DFT results

HSE06 on r2SCAN geometries gives an In atom (bonded to 6 O at 2.11 to 2.45 Å) in a-InGaZnO4 cooled at a rate of 270 × 10¹² K/s (pristine structure from quench run 8) (remark: such values missed their lab check, which had only other elements; a learned potential made the glass) a quadrupole coupling constant C_Q of ¹¹⁵In of -232 MHz.